Simulation summary

| Formula | Space group | System | Functional | Remark | Result |
|---|---|---|---|---|---|
| OH⁻ attack on Si(SiH3)3–F (molecular model of silicon after a halogen etch) in water with rupture of the Si–F bond | - | associative pathway, 6 additional explicit waters, etchant concentration 1 mol/L | LC-ωPBE-D3(BJ)/SMD//B3LYP-D4 | this method missed its lab check; the change with temperature is unreliable | log₁₀(k_TST/s⁻¹) per bond (80 °C, [etchant] = 1 M) 10.3 |
| gaseous Rh(NH2)2 | - | name: diamidorhodium | B2GP-PLYP-D3(BJ)//ωB97X-D3(BJ) | not checked against measurements; a ground state's spin is unsure; this method's vertical and adiabatic electronic energies are in an impossible order, so at least one is poor | AEA 1.23 eV |
| interstitial O near the interface of amorphous HfO2 on amorphous InGa3Zn2O8 | - | 0.1 Å into the amorphous HfO2 from interface 2, bonded to 1 In + 2 O at charge +2, bonded to 2 Ga + 1 In + 1 Zn at charge -2 | DFT-HSE06 | one site in one model; the defect moves or rebonds away from this site; this method missed its lab check | spacing of the (q/q−1) and (q+1/q) charge transition levels, U_eff = ε(q/q−1) − ε(q+1/q), at q = -1 -1.29 eV |
| HfSiO4 | I41/amd | interstitial Ti | DFT-HSE06 | a lower state may be missing; a further charge may be stable; this method missed its lab check | maximum stable charge state, q_max 4 e; lowest stable charge state -2 e |
| alpha-aluminum(III) oxide | - | defect pair of substitutional Y on the Al site and substitutional Ga on the Al site, charge +1, spin 1/2, about C1 symmetry, nucleus: O with 4 Al at 1.87 to 2.02 Å, 2.43 Å from the atom with the most spin | DFT-HSE06 | - | ¹⁷O A_iso -19.3 MHz; ¹⁷O dipolar hyperfine coupling T (A∥ = a_iso + 2T) -23.6 MHz; ¹⁷O quadrupole coupling constant -0.92 MHz; asymmetry of the EFG tensor 0.80; Voronoi spin population of the atom 0.135 electrons; PAW-sphere s spin population of the atom 0.003 electrons |
| MeOH adsorbed on Si(100)-(2×1), with one Br on each dimer atom | - | undissociated, 0.85 molecules/nm² | HSE06-D3//r²SCAN+rVV10 | not checked against measurements | ΔE_ads (negative means binding) -0.23 eV |
| Ti_Ni defect at the Σ9 (221)[1-10] symmetric tilt GB in CsCl-type NiAl | - | boundary loaded with 1.35 solute atoms per nm² | LAK + Landauer transport | the same calculation in r2SCAN missed its lab check on pure metals' clean boundaries; a lower structure may exist; may not be converged | solute-induced increase in specific grain boundary resistance 0 fΩ m²; RA product 1.18 fΩ m²; average electron reflection coefficient 55.5 %; areal Landauer conductance 0.4711 ×10¹⁵ S/m² |
| β-Ga2O3 | C2/m | vacancy of O next to a vacancy of O, charge +1, spin 1/2, on the O site with 3 Ga at a mean 1.91 Å and the O site with 3 Ga at a mean 1.87 Å, about C1 symmetry, nucleus: Ga with 5 O at 1.91 to 2.04 Å, 3.34 Å from the atom with the most spin | DFT-HSE06 | this charge is never the stable one; the isotropic part lacks core polarization | ⁶⁹Ga isotropic hyperfine coupling 236 MHz; axial hyperfine coupling constant b of ⁶⁹Ga (with A∥ = a + 2b) 13.6 MHz |
| reaction CuI* → Cu* + I* on Al/Cu-terminated θ-CuAl2(101) | - | - | harmonic transition-state theory on optB88-vdW//rev-vdW-DF2 | the same calculation in rev-vdW-DF2 missed its lab check on barriers | base-10 logarithm of the forward reaction rate constant in s⁻¹ at 200 °C 11.9; base-10 logarithm of the forward reaction rate constant in s⁻¹ at 300 °C 11.9; base-10 logarithm of the forward reaction rate constant in s⁻¹ at 400 °C 12.0; log10 of the reverse rate constant in s⁻¹ at 300 °C, per site at unit coverages 11.1; base-10 logarithm of the reactive sticking coefficient at 300 °C 0.0 |
| Al(111) (clean surface) | - | Si atom (in SiH2; bonded to 2 H, and to 3 Al of the surface) of the adsorbed product of the step SiH2Cl* → SiH2* + Cl* (earlier: SiH2Cl2 dissociates at its bond to Cl), coverage 0.91 × 10¹⁴ cm⁻² | r²SCAN on r²SCAN+rVV10 geometries | the product may have lower forms | atoms-in-molecules (AIM) charge on Si in the ground state 0.21 e; QTAIM charge of Si in the presence of the core hole, including the hole's charge -0.29 e; Bader electrons gained by the adsorbate upon core-hole creation (overestimates the charge transfer) 0.85 |
| Pd(111) (clean surface) | - | N atom (bonded to 2 C and Hf, and to Pd of the surface; one of 3 alike) of intact adsorbed HfCp(NMe2)3, coverage 0.95 × 10¹⁴ cm⁻² | r²SCAN+rVV10 | - | nitrogen–carbon bond length 1.47 Å; nitrogen–hafnium bond length 2.17 Å; N–Pd bond length to the surface 2.16 Å; vertical distance above the highest heavy atom of the adsorbate-free surface 2.4 Å |
| the reaction Si2Cl6* → SiCl2SiCl3* + Cl* on Si-terminated NbSi2(10-12) precovered with 3.9 CH3O per nm² | - | 1.53 nm² cell | optB88-vdW//rev-vdW-DF2 | the same calculation in rev-vdW-DF2 missed its lab check on clean surfaces' barriers; the surface itself rearranges; the layer rearranges into a higher form than its reference, and a lower one may exist; an adsorbed state may be short-lived | forward barrier E_a,fwd, referenced to the adsorbed reactant 0.63 eV |
| hafnium zirconate (HfZrO4) | Pc | substitutional Mn on the Hf site, polar orthorhombic phase, Hf and Zr in alternate (001) planes, charge 0, spin 3/2, about C1 symmetry, nucleus: Hf with 7 O at 2.02 to 2.37 Å, 3.43 Å from the atom with the most spin | PBEsol on HSE06 geometries | hardly checked against measurements for such a metal; the isotropic part lacks core polarization | A_iso(¹⁷⁷Hf) 2.10 MHz; dipolar ¹⁷⁷Hf hyperfine coupling constant T (A∥ = a_iso + 2T) 0.26 MHz |
| uncovered Ta(110) surface | - | reaction SiH2Cl2 → SiH2Cl* + Cl* (dissociative adsorption), periodic surface cell, 1.23 nm² | RPBE//r²SCAN+rVV10 | not checked against measurements | reaction energy at the most stable site found, from separated reactants to product -2.65 eV |
| single Pd atom adsorbed at the B step edge (triangular microfacet) of Hf(0001) | - | - | r²SCAN+rVV10 | the slab's magnetism may be an artefact | E(step foot) − E(terrace) -0.417 eV |
| the gas-phase dissociative ionization e⁻ + NiMe2(tmeda) → NiMe(tmeda)⁺ + CH3 + 2 e⁻ | - | tmeda: tetramethylethylenediamine | B2GP-PLYP-D3(BJ)//ωB97X-D3(BJ) | not checked against measurements | thermochemical reaction threshold ΔE(0 K) 7.61 eV |
| a single Re adatom on monolayer 1T-ZrS2 | - | - | transition-state theory on PBEsol | the same calculation in r2SCAN+rVV10 missed its lab check on barriers; the prefactor is assumed, and may be tenfold off | hopping rate per path in the easiest direction at 25 °C 0.53 s⁻¹; hopping rate per path in the easiest direction at 100 °C 280 s⁻¹; hopping rate per path in the easiest direction at 250 °C 390000 s⁻¹; hopping rate per path in the easiest direction at 400 °C 2.3e+07 s⁻¹ |
| unmodified iridium (111) | - | ordered monolayer of the carboxylic acid C13H10O2 (R-COOH → RCOO* + ½ H2, R = biphenyl-4-yl), 4.49 × 10¹⁴ molecules/cm², 2 per cell | optB88-vdW on rev-vdW-DF2 geometries | not checked against measurements; a thicker slab probably binds a little more strongly | reaction energy per molecule relative to the uncoated surface and gas-phase molecules (negative = favorable) -1.73 eV |
| an extra Ir atom in silicon-rich hydrogenated amorphous silicon nitride (SiN:H) with 13% H | - | Fermi level at mid-gap | DFT-r2SCAN | not checked against measurements; the glass is a bond-switching model; no lower charge was tried | energetically favored charge state -1 e |
| heavily Sc-doped GaN (P6₃mc) at a doping level of 6.1×10²⁰ cm⁻³ (1.39% of Ga replaced) | - | periodic dopants in the neutral charge state, lattice vectors of the r2SCAN-relaxed undoped host, spin-orbit effects omitted | DFT-r2SCAN | not checked against measurements | average energy above the valence band maximum of the Sc d level in the conduction band 4.77 eV; offset from the valence band maximum to the low-energy edge of the scandium d resonance in the conduction band 4.59 eV; energy above the valence band edge of the top of the Sc d level in the conduction band 5.25 eV; fractional occupation of the Sc d level in the conduction band 0.0 %; Sc character of the Sc d level in the conduction band 47 % |
| adsorbed HBr on the hydroxylated (001) surface of monoclinic ZrO2, with 7.5 bridging OH groups per nm² | - | coverage 0.93 per nm², reacted: split into Br (on Zr) and H (on O), 1 Br-H bond opened | rev-vdW-DF2//r²SCAN+rVV10 | not checked against measurements; other products may be lower | reactive chemisorption energy, gas-phase reference (negative = exothermic) -1.37 eV |
| reaction Mo(N(CH3)2)4* → Mo(N(CH3)2)3* + N(CH3)2* on Mo(321) precovered with 5.4 CH3 per nm² | - | cell cross-section 1.67 nm^2 | rev-vdW-DF2 | the layer rearranges into a higher form than its reference, and a lower one may exist; the search may have missed a lower arrangement of the layer | d_TS(Mo-N), breaking bond 2.69 Å; ν‡ (magnitude of the imaginary frequency, fixed slab) 143 cm⁻¹; net Bader charge of the adsorbate at the transition state -0.82 e; change in forward activation energy on including zero-point energy -0.02 eV |
| AlGa3P4 | P-43m | substitutional Ni on the Al site, chemically ordered alloy, elemental reservoirs (Δμ_i = 0 for all species) | DFT-HSE06 | a hybrid suits this metal reservoir poorly; not checked against measurements | defect formation energy at mid-gap 1.55 eV; stable charge state q at midgap E_F -1 e; E_form at the VBM (q = 0) 2.14 eV; E_form at the VBM (q = -1) 2.69 eV; E_form at the VBM (q = -2) 4.37 eV |
| trimolybdenum silicide (Mo3Si) | Pm-3n | B at a vacancy trap on the Si sublattice, vacancy creation plus B insertion beside 12 Mo, B2H6 dissociating to supply B and give off H2, removed Si at the pure element's chemical potential | r²SCAN+rVV10 on rescaled r²SCAN geometries | not checked against measurements | heat of solution without zero-point correction 1.96 eV; dissolution energy with r2SCAN zero-point correction 1.56 eV |
| C-for-Si substitution in the near-interface region of the SiO2/4H-SiC(11-20) stack | - | mixed C/O coordination (1 C, 3 O), 0.6 Å inside a-SiO2 from interface 2 | TASK | one site in one model; shallow levels aren't counted; involves a charge that breaks a bond of the interface's own; its depth differs with its charge | lowest-formation-energy charge state with the Fermi level at the valence band edge of 4H-SiC 2 e; most stable charge state when E_F lies at the CBM of 4H-SiC -2 e |
| product complex (PC) for the ligand exchange InF3(g) + SiH(CH3)3(g) → InHF2(g) + SiF(CH3)3(g) | - | spin singlet | r²SCAN-D4//ωB97X-D3(BJ) | not checked against measurements | H_rel (298 K, separated reactants as zero) -209.2 kJ mol⁻¹ |
| adsorbed O2 on fluorinated bixbyite-phase Y2O3(111) with an F density of 9.3 nm⁻² | - | undissociated, 0.52 molecules/nm² | r²SCAN+rVV10 | one of several forms of this termination | adsorbate charge state from Bader charge analysis (net charge, electron gain negative) 0.00 e; adsorption-induced change in vacuum level, ΔE_vac -0.10 eV; unsigned net spin moment of the adsorbate by Hirshfeld population analysis 1.97 μB |
| near-interface interstitial H atom in the Al2SiO5-on-GaN(0001) stack | - | N-face (000-1) GaN/amorphous Al2SiO5 interface 2, 2.8 Å on the a-Al2SiO5 side, bonded to 1 O in charge state +1, to 1 Al in charge state -1 | DFT-HSE06 | one site in one model; its depth differs with its charge; this method missed its lab check | trap energy E_T − E_V for the +1/-1 transition, with respect to the GaN valence band 2.80 eV; CTL (+1/-1) depth below the GaN CBM 0.41 eV; (+1/-1) charge transition level above the a-Al2SiO5 VBM 3.71 eV; E_CBM(a-Al2SiO5) − ε(+1/-1) 2.00 eV |
| SiF2* dissociation to SiF* and F* on Mo/Si-terminated t-MoSi2(110) | - | - | rev-vdW-DF2 | this method missed its lab check | forward barrier E_a,fwd, referenced to the adsorbed reactant 0.90 eV; apparent activation energy relative to the gas-phase reactant -1.22 eV |
| the aqueous oxidation of the Si-Sb bond of SiH2(OH)-SbH2 (a cluster model of antimony-doped silicon) by H2O2 with F⁻ | - | 3 further explicit waters, etchant at 1 mol/L, its parts already together, multistep oxidation | ωB97M-V/SMD//B3LYP-D4 | this method missed its lab check | Gibbs free energy of the first transition state (Si-O bond formation and H transfer) relative to the separated reactants at 25 °C 47.9 kJ mol⁻¹; free energy of intermediate 1 (adduct) at 25 °C with respect to the separated reactants 43.3 kJ mol⁻¹; second-intermediate free energy referenced to the free reactants (bond broken, entering group bonded to the centre, 25 °C) 26.0 kJ mol⁻¹; Gibbs energy of the third transition state relative to the separated reactants (Sb-O forms, O-O breaks and 3 H transfers, 25 °C) 68.6 kJ/mol; ΔG of the product complex vs. separated reactants (25 °C) -409.6 kJ mol⁻¹ |
| •Si≡Si_2O centre near the interface of Si(001)/SiO2/La:HfO2 | - | 0.5 Å into the Si from interface 1, the upper (001) face of Si against SiO2, total charge 0, reaction: Si-H → bare Si + H in a nearby bond | DFT-HSE06 | one path at one site in one model; this method missed its lab check | E_a,fwd 2.93 eV; E_a,rev 0.62 eV; reaction energy ΔE_r (E_FS − E_IS) 2.31 eV |
| single gas-phase pair of neutral Os and Ir atoms | - | lowest-energy state found, zero impact parameter, as a function of c.m. collision energy | scalar-relativistic ωB97M-V | not checked against measurements; lacks spin-orbit coupling, which matters here | r_min at 1 eV 1.801 Å; r_min at 3 eV 1.733 Å; r_min at 10 eV 1.604 Å; r_min at 30 eV 1.436 Å; r_min at 100 eV 1.217 Å |